First-principles data

Calculations on the removal of one surface atom as CF4(g) on initially clean, unterminated 4H-SiC(112̄0) after adsorbing 14.9 nm⁻² of F (simulation cell with a 1.07 nm² cross-section parallel to the surface) with r2SCAN+rVV10 (remark: not checked against measurements; a rebuilt layer, which a real surface needn't reach; an upper bound) yield a lowest removal energy found among the sites, with any ligands supplied by the surface of 6.83 eV.
With r2SCAN+rVV10, we obtain for the removal of one surface atom as AgO(g) on Ag(100) surface carrying 0.8 adsorbed oxygen atoms per nm², with no termination before adsorption (simulation cell with a 1.33 nm² cross-section parallel to the surface) (remark: not checked against measurements; an upper bound) a lowest removal energy found among the sites, with any ligands supplied by the surface of 5.26 eV.
With rev-vdW-DF2//r2SCAN+rVV10, we obtain for the removal of one surface atom as SiCl4(g) on Cl-substituted α-quartz SiO₂(0001) (7.0 O nm⁻² removed from the clean siloxane surface, 2 Cl added per O removed) (simulation cell with a 1.44 nm² cross-section parallel to the surface) (remark: not checked against measurements; a rebuilt layer, which a real surface needn't reach; an upper bound) a lowest removal energy found among the sites, with any ligands supplied by the surface of 0.23 eV.
Calculations on the removal of one surface atom as Rh(g) on Rh(111) surface carrying 8.0 adsorbed sulfur atoms per nm², with no termination before adsorption (simulation cell with a 0.75 nm² cross-section parallel to the surface) with RPBE//r2SCAN+rVV10 (remark: not checked against measurements; an upper bound; r2SCAN+rVV10's magnetism here may be an artefact) yield a lowest removal energy found among the sites, with any ligands supplied by the surface of 5.74 eV.
Calculations on the removal of one surface atom as GeH2(g) on H-terminated Ge(111) (one H per top Ge atom) with 6.4 H per nm² additionally adsorbed (simulation cell with a 1.25 nm² cross-section parallel to the surface) with rev-vdW-DF2//r2SCAN+rVV10 (remark: not checked against measurements; a rebuilt layer, which a real surface needn't reach; an upper bound) yield a lowest removal energy found among the sites, with any ligands supplied by the surface of 2.10 eV.
Calculations on the removal of one surface atom as CBr2(g) on diamond(100)-(2×1), with one H on each dimer atom, after replacing 11.9 H per nm² by Br (simulation cell with a 1.01 nm² cross-section parallel to the surface) with r2SCAN+rVV10 (remark: not checked against measurements; a rebuilt layer, which a real surface needn't reach; an upper bound) yield a lowest removal energy found among the sites, with any ligands supplied by the surface of 6.09 eV.
Calculations on the removal of one surface atom as H2O(g) on hydroxylated α-Al2O3(1-102), with 4.1 terminal OH and 4.1 bridging OH per nm², after adsorbing 1.6 HF per nm² (simulation cell with a 1.22 nm² cross-section parallel to the surface) with RPBE//r2SCAN+rVV10 (remark: not checked against measurements; an upper bound; the starting surface has a lower form) yield a lowest removal energy found among the sites, with any ligands supplied by the surface of 1.21 eV.
With RPBE//r2SCAN+rVV10, we obtain for the removal of one surface atom as CoI3(g) on CoSi₂(111) with Si–Co–Si trilayer termination and 8.2 I atoms nm⁻² adsorbed on the initially clean surface (simulation cell with a 1.10 nm² cross-section parallel to the surface) (remark: not checked against measurements; an upper bound) a lowest removal energy found among the sites, with any ligands supplied by the surface of 1.63 eV.
Calculations on the removal of one surface atom as H2O(g) on initially clean wurtzite ZnO(101̄0) surface after adsorption of 11.9 H atoms per nm² (simulation cell with a 1.34 nm² cross-section parallel to the surface) with HSE06//r2SCAN+rVV10 (remark: not checked against measurements; a rebuilt layer, which a real surface needn't reach; an upper bound) yield a lowest removal energy found among the sites, with any ligands supplied by the surface of 1.90 eV.
Calculations on the removal of one surface atom as SiI2(g) on I-adsorbed Si(100) (θ = 1.7 I/nm², clean starting surface: p(2×2), buckled dimers) (simulation cell with a 1.18 nm² cross-section parallel to the surface) with r2SCAN+rVV10 (remark: not checked against measurements; an upper bound) yield a lowest removal energy found among the sites, with any ligands supplied by the surface of 5.72 eV.
Calculations on the removal of one surface atom as RuBr4(g) on initially bare Ru(10-10), after adsorbing 4.4 Br per nm² (0.92 nm² cell) with rev-vdW-DF2//r2SCAN+rVV10 (remark: not checked against measurements; an upper bound; r2SCAN+rVV10's magnetism here may be an artefact) yield a lowest removal energy found among the sites, with any ligands supplied by the surface of 11.00 eV.
With RPBE//r2SCAN+rVV10, we obtain for the removal of one surface atom as H2O(g) on rearranged form of fluorinated monoclinic HfO2(-111), with F, after adsorbing 3.1 HF per nm² (1.31 nm² cell) (remark: not checked against measurements; a rebuilt layer, which a real surface needn't reach; an upper bound) a lowest removal energy found among the sites, with any ligands supplied by the surface of 0.48 eV.
Calculations on the removal of one surface atom as Zr(g) on ZrN (100) surface, bare before adsorption, with 2.4 × 10¹⁴ O atoms/cm² adsorbed (simulation cell with a 0.84 nm² cross-section parallel to the surface) with r2SCAN+rVV10 (remark: not checked against measurements; a rebuilt layer, which a real surface needn't reach; an upper bound) yield a lowest removal energy found among the sites, with any ligands supplied by the surface of 8.57 eV.
Calculations on the removal of one surface atom as GaH3(g) on GaAs (110) surface, bare before adsorption, with 13.3 × 10¹⁴ H atoms/cm² adsorbed (simulation cell with a 1.35 nm² cross-section parallel to the surface) with RPBE//r2SCAN+rVV10 (remark: not checked against measurements; a rebuilt layer, which a real surface needn't reach; an upper bound) yield a lowest removal energy found among the sites, with any ligands supplied by the surface of 1.51 eV.
With r2SCAN+rVV10, we obtain for the removal of one surface atom as Co(g) on Co(0001) surface carrying 1.6 adsorbed hydrogen atoms per nm², with no termination before adsorption (simulation cell with a 0.63 nm² cross-section parallel to the surface) (remark: not checked against measurements; an upper bound) a lowest removal energy found among the sites, with any ligands supplied by the surface of 6.22 eV.
With RPBE//r2SCAN+rVV10, we obtain for the removal of one surface atom as Ta(g) on Ta(110) surface carrying 9.8 adsorbed oxygen atoms per nm², with no termination before adsorption (simulation cell with a 0.92 nm² cross-section parallel to the surface) (remark: not checked against measurements; an upper bound) a lowest removal energy found among the sites, with any ligands supplied by the surface of 7.42 eV.
With rev-vdW-DF2//r2SCAN+rVV10, we obtain for the removal of one surface atom as NH3(g) on AlN(0001) with 75% of the surface Al atoms terminated by OH and 25% by H₂O, after adsorption of 1.0 HF/nm² (simulation cell with a 1.00 nm² cross-section parallel to the surface) (remark: not checked against measurements; a rebuilt layer, which a real surface needn't reach; an upper bound; the polar slab has an unscreened field; the starting surface has a lower form) a lowest removal energy found among the sites, with any ligands supplied by the surface of 1.00 eV.
With r2SCAN+rVV10, we obtain for the removal of one surface atom as Nb(g) on Nb(110) surface carrying 6.5 adsorbed iodine atoms per nm², with no termination before adsorption (simulation cell with a 0.92 nm² cross-section parallel to the surface) (remark: not checked against measurements; an upper bound) a lowest removal energy found among the sites, with any ligands supplied by the surface of 7.84 eV.
Calculations on the removal of one surface atom as Mo(g) on Mo(100) surface carrying 10.1 adsorbed hydrogen atoms per nm², with no termination before adsorption (simulation cell with a 0.79 nm² cross-section parallel to the surface) with RPBE//r2SCAN+rVV10 (remark: not checked against measurements; an upper bound; r2SCAN+rVV10's magnetism here may be an artefact) yield a lowest removal energy found among the sites, with any ligands supplied by the surface of 5.98 eV.
With r2SCAN+rVV10, we obtain for the removal of one surface atom as NH3(g) on NbN (100) surface, bare before adsorption, with 7.7 × 10¹⁴ H atoms/cm² adsorbed (simulation cell with a 0.78 nm² cross-section parallel to the surface) (remark: not checked against measurements; a rebuilt layer, which a real surface needn't reach; an upper bound) a lowest removal energy found among the sites, with any ligands supplied by the surface of 1.46 eV.
Calculations on the removal of one surface atom as TaF5(g) on cubic-phase TaN (100) surface, bare before adsorption, with 10.4 × 10¹⁴ F atoms/cm² adsorbed (simulation cell with a 0.77 nm² cross-section parallel to the surface) with RPBE//r2SCAN+rVV10 (remark: not checked against measurements; an upper bound; r2SCAN+rVV10's magnetism here may be an artefact; the starting surface has a lower form) yield a lowest removal energy found among the sites, with any ligands supplied by the surface of 1.36 eV.
With r2SCAN+rVV10, we obtain for the removal of one surface atom as W(g) on W(110) surface carrying 1.2 adsorbed iodine atoms per nm², with no termination before adsorption (simulation cell with a 0.85 nm² cross-section parallel to the surface) (remark: not checked against measurements; an upper bound) a lowest removal energy found among the sites, with any ligands supplied by the surface of 9.82 eV.
With HSE06//r2SCAN+rVV10, we obtain for the removal of one surface atom as SiF4(g) on β-Si₃N₄(101̄0) terminated with 4.5 NH₂ and 4.5 NH per nm², at an adsorbed HF coverage of 6.0 per nm² (simulation cell with a 1.32 nm² cross-section parallel to the surface) (remark: not checked against measurements; an upper bound) a lowest removal energy found among the sites, with any ligands supplied by the surface of 2.85 eV.
Calculations on the removal of one surface atom as IrO3(g) on Ir(111) surface carrying 15.7 adsorbed oxygen atoms per nm², with no termination before adsorption (simulation cell with a 0.76 nm² cross-section parallel to the surface) with rev-vdW-DF2//r2SCAN+rVV10 (remark: not checked against measurements; a rebuilt layer, which a real surface needn't reach; an upper bound) yield a lowest removal energy found among the sites, with any ligands supplied by the surface of 2.37 eV.